r2SCAN+U gives Li3TiV4O8 (space group C2/m) a formation energy from the elements of -2.5 eV per atom.
r2SCAN meta-GGA gives Rb4RuH6 (space group R-3c) an unsigned quadrupole coupling constant (QCC) of H of 0.053 MHz and a H NQR frequency ν_NQR (highest line) of 0.041 MHz.
r2SCAN+U gives CoMn2V3(PO4)6 (space group P1) an average volume of cobalt atoms by Bader partitioning of 8.7 Å³, an average volume of manganese atoms by Bader partitioning of 11.4 Å³, an average volume of vanadium atoms by Bader partitioning of 6.9 Å³, an average volume of phosphorus atoms by Bader partitioning of 2.8 Å³ and an average volume of oxygen atoms by Bader partitioning of 15.1 Å³.
r2SCAN+rVV10 predicts that ZrSnPo (space group P4/nmm) has an average Zr Bader charge of 1.44 e, an average Sn Bader charge of -0.56 e and an average Po Bader charge of -0.88 e.
r2SCAN meta-GGA gives Ca2ZnF8 (space group P-1) an EFG Vzz (Ca) of 2.03 ×10²¹ V/m², a η of the EFG at Ca of 0.91, an unsigned quadrupole coupling constant (QCC) of Ca of 2.00 MHz, a Ca NQR frequency ν_NQR (highest line) of 0.391 MHz, an EFG Vzz (Zn) of -5.44 ×10²¹ V/m² and a η of the EFG at Zn of 0.87.
r2SCAN meta-GGA predicts that Ca2AlSn (space group P21/m) (remark: metallic, and in good metals electrons carry most of the heat) has a Pugh's ductility index (B/G) of 1.44, a speed of sound (longitudinal) of 4.95 km s⁻¹, a vt of 2.97 km s⁻¹, an average sound velocity of 3.29 km s⁻¹, a Debye characteristic temperature of 317 K and a minimum lattice thermal conductivity of 0.64 W/mK.
r2SCAN+rVV10 predicts that Y6ZnTe3S2 (space group C2/m) has a mean atomic volume of 26 A^3/atom.
r2SCAN meta-GGA gives TaNbRu2Sb2 (space group Pm) an electron band mass of 0.34 m0.
r2SCAN+rVV10 predicts that Ba4As2S (space group I-42d) has a convex hull distance ΔE_hull of 0.0 meV/atom, an energy of cohesion of 4.28 eV per atom and a ρ of 5.14 g/cm³.
r2SCAN meta-GGA gives Pd2OF3 (space group Pm) a Pugh's ductility index (B/G) of 3.39, a speed of sound (longitudinal) of 4.57 km s⁻¹, a vt of 2.10 km s⁻¹, an average sound velocity of 2.37 km s⁻¹, a Debye characteristic temperature of 301 K and a minimum lattice thermal conductivity of 0.89 W/mK.
r2SCAN meta-GGA predicts that RhZn15 (space group P-6m2) has an ε2 at 0.5 eV excluding the intraband (Drude) term of 138, an ε2 at 0.75 eV excluding the intraband (Drude) term of 63, an ε2 at 1 eV excluding the intraband (Drude) term of 33, an ε2 at 1.25 eV excluding the intraband (Drude) term of 24, an ε2 at 1.5 eV excluding the intraband (Drude) term of 27 and an ε2 at 2 eV excluding the intraband (Drude) term of 30.
r2SCAN meta-GGA gives ordered Mg0.5Cd0.5SiP2 (space group I-4) an energy offset between the first and second valence bands of 0.15 eV.
r2SCAN meta-GGA predicts that Bi3IrO7 (space group P-1) has a 6s orbital population per Bi atom (occupied states) of 1.7, an occupied Bi 6s band centre relative to EF of -9.05 eV, a 6p orbital population per Bi atom (occupied states) of 1.3, an occupied Bi 6p band centre relative to EF of -4.45 eV, a 5d orbital population per Ir atom (occupied states) of 6.4 and an occupied Ir 5d band centre relative to EF of -4.02 eV.
HSE06 hybrid DFT predicts that CuS3Br (space group Pmna) has a calculated E_gap of 2.5 eV.
r2SCAN meta-GGA predicts that Ca3Ag2Sn3 (space group Cmcm) (remark: metallic, and in good metals electrons carry most of the heat) has a Pugh's ductility index (B/G) of 1.77, a speed of sound (longitudinal) of 4.05 km s⁻¹, a vt of 2.30 km s⁻¹, an average sound velocity of 2.56 km s⁻¹, a Debye characteristic temperature of 256 K and a minimum lattice thermal conductivity of 0.55 W/mK.
r2SCAN meta-GGA gives Sc4GaS3 (space group I4/mmm) a density of states at the Fermi energy of 0.25 per eV per atom.
r2SCAN+rVV10 gives Gd5Bi3 (space group P63/mcm) a minimum gadolinium–bismuth bond distance d_min of 3.14 Å and a NN Gd–Gd separation of 3.20 Å.
r2SCAN meta-GGA gives Na3MnRh2S6 (space group C2/m) an EFG Vzz (Mn) of -4.25 ×10²¹ V/m², a η of the EFG at Mn of 0.40, an unsigned quadrupole coupling constant (QCC) of Mn of 33.9 MHz, a Mn NQR frequency ν_NQR (highest line) of 9.87 MHz, an EFG Vzz (Rh) of 1.58 ×10²¹ V/m² and a η of the EFG at Rh of 0.67.
r2SCAN+U+rVV10 predicts that MoOF (space group C2/m) has a C44 of 50.5 GPa, a C55 of 50.8 GPa, a C66 of 64.4 GPa, a C15 of -35.9 GPa, a C25 of -20.5 GPa and a C35 of -68.3 GPa.
r2SCAN+rVV10 gives BaHgNpBr6 (space group P312) a mean atomic volume of 41 A^3/atom.
r2SCAN meta-GGA gives Co4NiIr4 (space group I4/mmm) a net magnetic moment μ of 0.0 μB/atom.
r2SCAN meta-GGA predicts that TiPd6Ag (space group P4/mmm) has a density of states at the Fermi energy of 0.83 per eV per atom.
r2SCAN meta-GGA predicts that Ti2Pd3Al (space group Cmmm) has a ρ × λ (worst axis) of 28.7 ×10⁻¹⁶ Ω m².
r2SCAN+rVV10 gives La10Re2Br15 (space group P-1) an average volume of lanthanum atoms by Bader partitioning of 24.1 Å³, an average volume of rhenium atoms by Bader partitioning of 35.9 Å³ and an average volume of bromine atoms by Bader partitioning of 41.6 Å³.
r2SCAN meta-GGA predicts that Au2ZnGa (space group C2/c) has an ε2 at 0.5 eV excluding the intraband (Drude) term of 108, an ε2 at 0.75 eV excluding the intraband (Drude) term of 78, an ε2 at 1 eV excluding the intraband (Drude) term of 57, an ε2 at 1.25 eV excluding the intraband (Drude) term of 44, an ε2 at 1.5 eV excluding the intraband (Drude) term of 34 and an ε2 at 2 eV excluding the intraband (Drude) term of 22.
r2SCAN meta-GGA gives CuMg2V2O8 (space group P21/c) a 3d orbital population per Cu atom (occupied states) of 9.2, a mean energy of the filled copper 3d states measured from the valence band edge of -1.95 eV, a 3d orbital population per V atom (occupied states) of 2.9, a mean energy of the filled vanadium 3d states measured from the valence band edge of -3.81 eV, a 2p orbital population per O atom (occupied states) of 5.0 and a mean energy of the filled oxygen 2p states measured from the valence band edge of -2.94 eV.
r2SCAN+rVV10 predicts that Y6Bi2SbTe3 (space group C2/m) has a ρ × λ (worst axis) of 24.3 ×10⁻¹⁶ Ω m².
r2SCAN meta-GGA predicts that Ce2OsN3 (space group Immm) has a 2p orbital population per N atom (occupied states) of 3.9 and an occupied N 2p band centre relative to EF of -4.13 eV.
HSE06 hybrid DFT predicts that NaCu2RuCl8 (space group P-1) has a calculated E_gap of 0.7 eV.
r2SCAN+rVV10 predicts that PtSnSe4 (space group P2/m) has a mean energy of the filled selenium 4p states measured from the valence band edge of -3.13 eV.
r2SCAN meta-GGA predicts that YMnSi (space group Pnma) has an yttrium 4d density of states at the Fermi energy per eV per yttrium atom of 1.08, a manganese 3d density of states at the Fermi energy per eV per manganese atom of 0.85 and a silicon 3p density of states at the Fermi energy per eV per silicon atom of 0.16.
r2SCAN+rVV10 gives C15H11Cl2NOS (space group P-1) an unsigned quadrupole coupling constant (QCC) of N of 4.27 MHz, a N NQR frequency ν_NQR (highest line) of 3.35 MHz, an EFG Vzz (S) of -28.2 ×10²¹ V/m², a η of the EFG at S of 0.58, an unsigned quadrupole coupling constant (QCC) of S of 47.4 MHz and a S NQR frequency ν_NQR (highest line) of 25.0 MHz.